{"compound": "CdMg3O4", "space_group": "Cmmm", "method": "SevenNet-0 (machine-learned potential)", "G_Hill [GPa]": 67.20, "isotropic Young's modulus in the Voigt–Reuss–Hill (VRH) scheme [GPa]": 175.1, "Voigt-Reuss-Hill Poisson ratio ν_VRH": 0.303, "longitudinal sound speed in the polycrystalline material [km/s]": 7.026, "isotropic aggregate VS [km/s]": 3.738, "Debye temperature derived from elastic moduli [K]": 563.2}
{"compound": "Ga2Ag2La", "space_group": "I4/mmm", "method": "PET-MAD-S 1.6 (machine-learned potential)", "G_Hill [GPa]": 30.56, "isotropic Young's modulus in the Voigt–Reuss–Hill (VRH) scheme [GPa]": 81.56, "C11 [GPa]": 120.6, "C12 [GPa]": 60.99, "C13 [GPa]": 69.92, "C33 [GPa]": 98.52}
{"compound": "Zr2HfSe3S3", "space_group": "P1", "method": "PET-OMat-S+D3(BJ) (machine-learned potential)", "G_Hill [GPa]": 28.04, "isotropic Young's modulus in the Voigt–Reuss–Hill (VRH) scheme [GPa]": 68.44, "ω_max(Γ) of the simulation cell [cm^-1]": 310.4, "E_mix (ref. HfZr2Se6 and HfZr2S6, both P-31m) [meV per atom]": 2.781, "Voigt-Reuss-Hill Poisson ratio ν_VRH": 0.220}
{"compound": "Ti8CO", "space_group": "Fm-3m", "method": "MACE-MPA-0 (machine-learned potential)", "G_Hill [GPa]": 62.97, "isotropic Young's modulus in the Voigt–Reuss–Hill (VRH) scheme [GPa]": 165.4, "ω_max(Γ) of the simulation cell [cm^-1]": 553.0, "E_mix (ref. Ti4O and Ti4C, both Pm-3m) [meV per atom]": -11.54, "Voigt-Reuss-Hill Poisson ratio ν_VRH": 0.313, "longitudinal sound speed in the polycrystalline material [km/s]": 7.005}
{"compound": "Zn5HgTe6", "space_group": "C222", "method": "PET-MAD-S 1.6 (machine-learned potential)", "G_Hill [GPa]": 21.44, "isotropic Young's modulus in the Voigt–Reuss–Hill (VRH) scheme [GPa]": 55.61, "Voigt-Reuss-Hill Poisson ratio ν_VRH": 0.297, "longitudinal sound speed in the polycrystalline material [km/s]": 3.502, "isotropic aggregate VS [km/s]": 1.883, "Debye temperature derived from elastic moduli [K]": 202.4}
{"compound": "CdNa4N2", "space_group": "R-3m", "method": "PET-OMAD-S (machine-learned potential)", "G_Hill [GPa]": 21.14, "isotropic Young's modulus in the Voigt–Reuss–Hill (VRH) scheme [GPa]": 53.42, "C11 [GPa]": 62.22, "C12 [GPa]": 19.84, "C13 [GPa]": 19.62, "C33 [GPa]": 105.2}
{"compound": "CdPtV6", "space_group": "Pm-3", "method": "MACE-MPA-0 (machine-learned potential)", "G_Hill [GPa]": 50.59, "isotropic Young's modulus in the Voigt–Reuss–Hill (VRH) scheme [GPa]": 136.8, "C11 [GPa]": 229.6, "C12 [GPa]": 116.8, "C44 [GPa]": 47.04, "Voigt-Reuss-Hill Poisson ratio ν_VRH": 0.352}
{"compound": "Ag4Rb2Fr2Te3Se", "space_group": "Cm", "method": "PET-MAD-S 1.6+D3(BJ) (machine-learned potential)", "G_Hill [GPa]": 13.37, "isotropic Young's modulus in the Voigt–Reuss–Hill (VRH) scheme [GPa]": 34.23, "ω_max(Γ) of the simulation cell [cm^-1]": 155.1, "E_mix (ref. FrRbAg2Te2 and FrRbAg2Se2, both P-3m1) [meV per atom]": 6.232, "Voigt-Reuss-Hill Poisson ratio ν_VRH": 0.281, "longitudinal sound speed in the polycrystalline material [km/s]": 2.694}
{"compound": "Ni2Nb3Ta", "space_group": "Fmm2", "method": "SevenNet-l3i5 (machine-learned potential)", "G_Hill [GPa]": 40.33, "isotropic Young's modulus in the Voigt–Reuss–Hill (VRH) scheme [GPa]": 113.6, "Voigt-Reuss-Hill Poisson ratio ν_VRH": 0.408, "longitudinal sound speed in the polycrystalline material [km/s]": 5.076, "isotropic aggregate VS [km/s]": 2.001, "Debye temperature derived from elastic moduli [K]": 268.7}
{"compound": "Ta2WVC4", "space_group": "Amm2", "method": "PET-OMat-S (machine-learned potential)", "G_Hill [GPa]": 152.4, "isotropic Young's modulus in the Voigt–Reuss–Hill (VRH) scheme [GPa]": 389.7, "Voigt-Reuss-Hill Poisson ratio ν_VRH": 0.279, "longitudinal sound speed in the polycrystalline material [km/s]": 6.319, "isotropic aggregate VS [km/s]": 3.500, "Debye temperature derived from elastic moduli [K]": 525.8}
{"compound": "Pd2Zr3Hf", "space_group": "P4mm", "method": "SevenNet-0 (machine-learned potential)", "G_Hill [GPa]": 21.67, "isotropic Young's modulus in the Voigt–Reuss–Hill (VRH) scheme [GPa]": 61.53, "C11 [GPa]": 157.8, "C12 [GPa]": 123.0, "C13 [GPa]": 111.0, "C33 [GPa]": 147.1}
{"compound": "SiBiTe3", "space_group": "P-31m", "method": "PET-OMAD-S+D3(BJ) (machine-learned potential)", "G_Hill [GPa]": 15.48, "isotropic Young's modulus in the Voigt–Reuss–Hill (VRH) scheme [GPa]": 40.24, "C11 [GPa]": 58.37, "C12 [GPa]": 22.85, "C13 [GPa]": 22.60, "C33 [GPa]": 49.30}
{"compound": "Ag5Co", "space_group": "P4/mmm", "method": "MACE-MPA-0 (machine-learned potential)", "G_Hill [GPa]": 31.29, "isotropic Young's modulus in the Voigt–Reuss–Hill (VRH) scheme [GPa]": 84.36, "C11 [GPa]": 157.9, "C12 [GPa]": 46.61, "C13 [GPa]": 79.46, "C33 [GPa]": 108.1}
{"compound": "Cd6ZnS7", "space_group": "R3m", "method": "PET-OMat-S (machine-learned potential)", "G_Hill [GPa]": 18.54, "isotropic Young's modulus in the Voigt–Reuss–Hill (VRH) scheme [GPa]": 49.97, "C11 [GPa]": 83.46, "C12 [GPa]": 40.84, "C13 [GPa]": 37.51, "C33 [GPa]": 93.61}
{"compound": "Ca2Os2Ge2C", "space_group": "C2/m", "method": "PET-OMat-S (machine-learned potential)", "G_Hill [GPa]": 50.98, "isotropic Young's modulus in the Voigt–Reuss–Hill (VRH) scheme [GPa]": 128.8, "Voigt-Reuss-Hill Poisson ratio ν_VRH": 0.264, "longitudinal sound speed in the polycrystalline material [km/s]": 4.470, "isotropic aggregate VS [km/s]": 2.533, "Debye temperature derived from elastic moduli [K]": 317.4}
{"compound": "TiZrSr2O6", "space_group": "Pm", "method": "MACE-MPA-0 (machine-learned potential)", "G_Hill [GPa]": 23.78, "isotropic Young's modulus in the Voigt–Reuss–Hill (VRH) scheme [GPa]": 63.24, "ω_max(Γ) of the simulation cell [cm^-1]": 776.9, "E_mix (ref. SrTiO3 and SrZrO3, both P21/m) [meV per atom]": 9.002, "Voigt-Reuss-Hill Poisson ratio ν_VRH": 0.330, "longitudinal sound speed in the polycrystalline material [km/s]": 4.958}